Relaxed structures from a DFT study of ZrCl4 adsorbed on fluorinated wurtzite ZnO(0001), with 5.6 bridging F per nm²

They can include metastable forms and reference structures, such as a clean host or a free molecule. Learned potentials proposed many of the starting structures, and made any amorphous part.

A slab (Cl4F6H6O48Zn48Zr), relaxed in r2SCAN+rVV10 with the first 54 atoms held:
113
Lattice="11.174 0 0 -5.587 9.677 0 0 0 32" pbc="T T F"
H 0.863 1.576 5
H 6.45 1.576 5
H 0.863 4.802 5
H 6.45 4.801 5
H 0.863 8.027 5
H 6.45 8.027 5
O 0.86 1.577 5.964
O 6.447 1.577 5.964
O 3.672 3.197 5.997
O 9.259 3.197 5.997
O 0.86 4.803 5.964
O 6.447 4.803 5.964
O -1.915 6.423 5.997
O 3.672 6.423 5.997
O 0.86 8.028 5.964
O 6.447 8.029 5.964
O -1.915 9.648 5.997
O 3.672 9.649 5.997
Zn 4.475 1.585 6.592
Zn 10.062 1.585 6.592
Zn 1.898 3.19 6.626
Zn 7.486 3.19 6.626
Zn -1.112 4.81 6.592
Zn 4.475 4.81 6.592
Zn -3.688 6.416 6.626
Zn 1.899 6.416 6.626
Zn -1.112 8.036 6.592
Zn 4.475 8.036 6.592
Zn -3.688 9.642 6.626
Zn 1.898 9.642 6.626
O 4.606 1.587 8.586
O 10.193 1.587 8.586
O 1.752 3.179 8.559
O 7.339 3.179 8.559
O -0.981 4.812 8.586
O 4.606 4.812 8.586
O 1.752 6.405 8.559
O 7.339 6.405 8.559
O -0.981 8.038 8.586
O 4.606 8.038 8.586
O -3.836 9.63 8.559
O 1.752 9.63 8.559
Zn 3.638 3.2 9.166
Zn 9.225 3.2 9.166
Zn -1.949 6.425 9.166
Zn 3.638 6.425 9.166
Zn -1.949 9.651 9.166
Zn 3.638 9.651 9.166
Zn 0.864 1.565 9.272
Zn 6.451 1.565 9.272
Zn 0.864 4.791 9.272
Zn 6.451 4.79 9.272
Zn 0.864 8.016 9.272
Zn 6.451 8.016 9.272
O 9.209 0.001 11.13
O 3.602 3.172 11.12
O -1.998 6.404 11.134
O 3.596 6.422 11.117
O -1.987 9.599 11.15
O 0.899 1.54 11.22
O 6.448 1.586 11.213
O 9.194 3.189 11.153
O 0.885 4.806 11.246
O 6.441 4.815 11.211
O 6.477 8.031 11.219
O 0.86 8.068 11.241
Zn 4.542 1.552 11.709
Zn -1.036 4.816 11.739
Zn 4.54 4.796 11.706
Zn 4.569 8.04 11.675
Zn 10.187 1.591 11.761
Zn -1.049 7.991 11.777
Zn 7.401 0.009 11.898
Zn 1.795 3.148 11.902
Zn 7.343 3.206 11.89
Zn 7.359 6.413 11.938
Zn 1.794 6.456 11.88
Zn -3.793 9.62 11.982
O 4.501 1.509 13.64
O 4.438 4.778 13.63
O 4.511 8.035 13.59
O -0.922 1.638 13.712
O -1.004 4.816 13.697
O -1.038 7.872 13.744
O 7.465 0.088 13.891
O 1.792 3.131 13.884
O 7.312 3.224 13.864
O 7.324 6.386 13.899
O 1.789 6.543 13.893
O -3.751 9.57 13.98
Zn 9.204 3.195 14.196
Zn 0.879 4.812 14.223
Zn 9.367 0.004 14.314
Zn 3.689 3.135 14.342
Zn 3.705 6.434 14.305
Zn 0.792 8.189 14.371
Zn -1.846 9.551 14.353
Zn 6.273 1.623 14.528
Zn 6.219 4.804 14.544
Zn -1.983 6.319 14.492
Zn 6.257 7.975 14.556
Zn 0.804 1.478 14.701
F 5.299 3.161 15.615
F 5.265 6.382 15.621
F 5.278 9.478 15.648
F -0.171 9.584 15.596
F -1.501 3.137 16.092
F 0.652 5.142 16.127
Cl -2.076 6.049 16.799
Cl 1.226 2.256 16.919
Zr -0.437 4.123 17.568
Cl 9.24 3.178 19.114
Cl 0.93 5.176 19.165

A slab (Cl4F6H6O48Zn48Zr), relaxed in r2SCAN+rVV10 with the first 54 atoms held:
113
Lattice="11.174 0 0 -5.587 9.677 0 0 0 32" pbc="T T F"
H 0.863 1.576 5
H 6.45 1.576 5
H 0.863 4.802 5
H 6.45 4.801 5
H 0.863 8.027 5
H 6.45 8.027 5
O 0.86 1.577 5.964
O 6.447 1.577 5.964
O 3.672 3.197 5.997
O 9.259 3.197 5.997
O 0.86 4.803 5.964
O 6.447 4.803 5.964
O -1.915 6.423 5.997
O 3.672 6.423 5.997
O 0.86 8.028 5.964
O 6.447 8.029 5.964
O -1.915 9.648 5.997
O 3.672 9.649 5.997
Zn 4.475 1.585 6.592
Zn 10.062 1.585 6.592
Zn 1.898 3.19 6.626
Zn 7.486 3.19 6.626
Zn -1.112 4.81 6.592
Zn 4.475 4.81 6.592
Zn -3.688 6.416 6.626
Zn 1.899 6.416 6.626
Zn -1.112 8.036 6.592
Zn 4.475 8.036 6.592
Zn -3.688 9.642 6.626
Zn 1.898 9.642 6.626
O 4.606 1.587 8.586
O 10.193 1.587 8.586
O 1.752 3.179 8.559
O 7.339 3.179 8.559
O -0.981 4.812 8.586
O 4.606 4.812 8.586
O 1.752 6.405 8.559
O 7.339 6.405 8.559
O -0.981 8.038 8.586
O 4.606 8.038 8.586
O -3.836 9.63 8.559
O 1.752 9.63 8.559
Zn 3.638 3.2 9.166
Zn 9.225 3.2 9.166
Zn -1.949 6.425 9.166
Zn 3.638 6.425 9.166
Zn -1.949 9.651 9.166
Zn 3.638 9.651 9.166
Zn 0.864 1.565 9.272
Zn 6.451 1.565 9.272
Zn 0.864 4.791 9.272
Zn 6.451 4.79 9.272
Zn 0.864 8.016 9.272
Zn 6.451 8.016 9.272
O 3.61 3.216 11.127
O 9.197 3.169 11.127
O -1.996 6.424 11.138
O 3.589 6.44 11.137
O -1.996 9.638 11.138
O 3.589 9.622 11.137
O 0.89 1.594 11.233
O 6.455 1.565 11.215
O 0.868 4.811 11.215
O 6.477 4.781 11.233
O 0.846 8.026 11.213
O 6.49 8.026 11.237
Zn 4.548 1.582 11.695
Zn 10.148 1.552 11.702
Zn -1.039 4.804 11.695
Zn 4.561 4.833 11.701
Zn 4.581 8.031 11.733
Zn -1.038 8.031 11.768
Zn 1.801 3.225 11.909
Zn 7.388 3.15 11.91
Zn 1.757 6.431 11.924
Zn 7.375 6.397 11.938
Zn 1.757 9.621 11.923
Zn -3.799 9.655 11.938
O 10.158 1.485 13.645
O 4.497 1.614 13.622
O -1.091 4.769 13.622
O 4.571 4.897 13.644
O -1.083 8.03 13.706
O 4.656 8.03 13.678
O 7.438 3.085 13.905
O 1.851 3.295 13.905
O 1.741 6.436 13.893
O 1.741 9.62 13.892
O 1.773 0.05 13.957
O 7.36 6.33 13.957
Zn 9.34 3.121 14.299
Zn 3.754 3.262 14.299
Zn 3.617 6.474 14.274
Zn 3.618 9.585 14.275
Zn 0.772 1.708 14.405
Zn 6.358 4.672 14.405
Zn -1.886 6.389 14.355
Zn -1.886 9.67 14.356
Zn 6.263 1.536 14.533
Zn 0.675 4.843 14.533
Zn 6.432 8.029 14.524
Zn 0.702 8.028 14.716
F -0.21 3.126 15.589
F 5.377 3.258 15.59
F 5.261 0.063 15.656
F -0.327 6.319 15.656
F 4.636 6.556 15.979
F 4.636 9.499 15.98
Cl -4.11 8.028 16.791
Cl 2.142 8.027 16.849
Zr 4.561 8.027 17.502
Cl 10.227 0.111 19.052
Cl 4.641 6.265 19.051

A slab (Cl4F6H6O48Zn48Zr), relaxed in r2SCAN+rVV10 with the first 54 atoms held:
113
Lattice="11.174 0 0 -5.587 9.677 0 0 0 32" pbc="T T F"
H 0.863 1.576 5
H 6.45 1.576 5
H 0.863 4.802 5
H 6.45 4.801 5
H 0.863 8.027 5
H 6.45 8.027 5
O 0.86 1.577 5.964
O 6.447 1.577 5.964
O 3.672 3.197 5.997
O 9.259 3.197 5.997
O 0.86 4.803 5.964
O 6.447 4.803 5.964
O -1.915 6.423 5.997
O 3.672 6.423 5.997
O 0.86 8.028 5.964
O 6.447 8.029 5.964
O -1.915 9.648 5.997
O 3.672 9.649 5.997
Zn 4.475 1.585 6.592
Zn 10.062 1.585 6.592
Zn 1.898 3.19 6.626
Zn 7.486 3.19 6.626
Zn -1.112 4.81 6.592
Zn 4.475 4.81 6.592
Zn -3.688 6.416 6.626
Zn 1.899 6.416 6.626
Zn -1.112 8.036 6.592
Zn 4.475 8.036 6.592
Zn -3.688 9.642 6.626
Zn 1.898 9.642 6.626
O 4.606 1.587 8.586
O 10.193 1.587 8.586
O 1.752 3.179 8.559
O 7.339 3.179 8.559
O -0.981 4.812 8.586
O 4.606 4.812 8.586
O 1.752 6.405 8.559
O 7.339 6.405 8.559
O -0.981 8.038 8.586
O 4.606 8.038 8.586
O -3.836 9.63 8.559
O 1.752 9.63 8.559
Zn 3.638 3.2 9.166
Zn 9.225 3.2 9.166
Zn -1.949 6.425 9.166
Zn 3.638 6.425 9.166
Zn -1.949 9.651 9.166
Zn 3.638 9.651 9.166
Zn 0.864 1.565 9.272
Zn 6.451 1.565 9.272
Zn 0.864 4.791 9.272
Zn 6.451 4.79 9.272
Zn 0.864 8.016 9.272
Zn 6.451 8.016 9.272
O 3.59 3.171 11.137
O 9.179 3.187 11.137
O -1.977 6.441 11.128
O 3.61 6.395 11.128
O 3.592 9.649 11.137
O -1.997 9.665 11.137
O 0.848 1.575 11.214
O 6.49 1.575 11.236
O 0.869 4.79 11.215
O 6.477 4.82 11.233
O 0.89 8.006 11.233
O 6.456 8.037 11.215
Zn 4.582 1.58 11.732
Zn -1.038 4.807 11.696
Zn 4.561 4.778 11.703
Zn 4.549 8.03 11.696
Zn -1.026 8.058 11.702
Zn 10.136 1.58 11.766
Zn 1.759 3.17 11.925
Zn 7.376 3.204 11.937
Zn 1.801 6.376 11.91
Zn 7.388 6.45 11.91
Zn 1.789 9.622 11.937
Zn -3.828 9.656 11.924
O 4.57 4.712 13.645
O -1.089 4.836 13.623
O 4.498 7.996 13.623
O -1.017 8.12 13.645
O 4.657 1.578 13.674
O 10.09 1.578 13.703
O 1.747 3.169 13.894
O 1.851 6.312 13.906
O -3.736 6.518 13.905
O -3.84 9.66 13.894
O 7.361 3.277 13.954
O 1.774 9.553 13.954
Zn 3.624 0.024 14.279
Zn 3.624 3.132 14.279
Zn 3.754 6.349 14.299
Zn -1.833 6.484 14.298
Zn 9.288 3.216 14.357
Zn 6.357 4.932 14.408
Zn 0.77 7.898 14.408
Zn 3.701 9.616 14.357
Zn 6.436 1.576 14.519
Zn 0.678 4.761 14.532
Zn 6.265 8.069 14.533
Zn 0.702 1.576 14.708
F 5.378 6.353 15.59
F -0.21 6.479 15.59
F -0.318 3.279 15.654
F 5.269 9.553 15.654
F 4.692 0.106 15.962
F 4.69 3.048 15.964
Cl 2.2 1.574 16.835
Cl 7.117 1.579 16.779
Zr 4.616 1.576 17.492
Cl 4.691 3.338 19.04
Cl -0.888 9.49 19.037

A slab (Cl4F6H6O48Zn48Zr), relaxed in r2SCAN+rVV10 with the first 54 atoms held:
113
Lattice="11.174 0 0 -5.587 9.677 0 0 0 32" pbc="T T F"
H 0.863 1.576 5
H 6.45 1.576 5
H 0.863 4.802 5
H 6.45 4.801 5
H 0.863 8.027 5
H 6.45 8.027 5
O 0.86 1.577 5.964
O 6.447 1.577 5.964
O 3.672 3.197 5.997
O 9.259 3.197 5.997
O 0.86 4.803 5.964
O 6.447 4.803 5.964
O -1.915 6.423 5.997
O 3.672 6.423 5.997
O 0.86 8.028 5.964
O 6.447 8.029 5.964
O -1.915 9.648 5.997
O 3.672 9.649 5.997
Zn 4.475 1.585 6.592
Zn 10.062 1.585 6.592
Zn 1.898 3.19 6.626
Zn 7.486 3.19 6.626
Zn -1.112 4.81 6.592
Zn 4.475 4.81 6.592
Zn -3.688 6.416 6.626
Zn 1.899 6.416 6.626
Zn -1.112 8.036 6.592
Zn 4.475 8.036 6.592
Zn -3.688 9.642 6.626
Zn 1.898 9.642 6.626
O 4.606 1.587 8.586
O 10.193 1.587 8.586
O 1.752 3.179 8.559
O 7.339 3.179 8.559
O -0.981 4.812 8.586
O 4.606 4.812 8.586
O 1.752 6.405 8.559
O 7.339 6.405 8.559
O -0.981 8.038 8.586
O 4.606 8.038 8.586
O -3.836 9.63 8.559
O 1.752 9.63 8.559
Zn 3.638 3.2 9.166
Zn 9.225 3.2 9.166
Zn -1.949 6.425 9.166
Zn 3.638 6.425 9.166
Zn -1.949 9.651 9.166
Zn 3.638 9.651 9.166
Zn 0.864 1.565 9.272
Zn 6.451 1.565 9.272
Zn 0.864 4.791 9.272
Zn 6.451 4.79 9.272
Zn 0.864 8.016 9.272
Zn 6.451 8.016 9.272
O 3.6 3.208 11.14
O -1.952 6.384 11.109
O 3.636 6.432 11.13
O -1.974 9.606 11.136
O 9.183 0.029 11.165
O 6.428 1.561 11.203
O 9.206 3.165 11.165
O 0.888 4.823 11.232
O 6.456 4.775 11.185
O 0.859 8.03 11.222
O 6.46 8.025 11.204
O 0.867 1.589 11.284
Zn 4.537 1.572 11.713
Zn 4.554 8.071 11.682
Zn -1.024 4.792 11.758
Zn 4.583 4.812 11.75
Zn 7.395 6.377 11.83
Zn -1.039 7.983 11.774
Zn 10.147 1.596 11.872
Zn 1.801 3.229 11.925
Zn 7.347 3.171 11.889
Zn 1.818 6.447 11.893
Zn -3.785 9.614 11.882
Zn 1.748 9.648 11.914
O 4.43 1.547 13.639
O 4.577 8.174 13.623
O -0.98 4.731 13.697
O 4.608 4.836 13.684
O 7.399 6.364 13.741
O -1.102 7.889 13.713
O 7.287 3.119 13.824
O 10.194 1.609 13.942
O 1.925 6.51 13.863
O -3.792 9.56 13.892
O 1.707 9.646 13.892
O 1.818 3.288 13.97
Zn 3.766 3.229 14.335
Zn 3.812 6.489 14.294
Zn 6.382 7.887 14.313
Zn -1.861 9.561 14.322
Zn 3.57 9.656 14.318
Zn 0.946 1.586 14.359
Zn 9.119 3.277 14.363
Zn 0.811 4.966 14.438
Zn -1.922 6.293 14.524
Zn 6.226 1.576 14.57
Zn 0.697 8.023 14.562
Zn 6.397 4.796 14.665
F 5.367 6.576 15.595
F -0.3 9.622 15.647
F 5.283 3.118 15.671
F 0.052 6.4 15.677
F 8.425 2.09 16.21
F -0.397 3.375 16.191
Cl 8.209 5.111 16.282
Cl 1.316 1.06 16.739
Cl 3.911 9.096 16.682
Zr 10.135 1.774 17.113
Cl 9.908 2.176 19.378
